DFT results

Within r2SCAN+rVV10, a surface Si atom (bonded to 3 Si, and to N of the adsorbate; 0.2 Å below the adsorbate-free surface's top heavy atom) beside intact adsorbed SiH3(NEt2) on Si(100)-p(2×2) (clean, buckled dimers) (coverage 0.85 per nm²) (remark: at best metastable, as a reacted form is lower) is found to have a minimum bond distance r_min(Si–Si) of 2.39 Å, a d_max(Si–Si) of 2.44 Å and a bond length between surface Si and adsorbate N of 1.96 Å.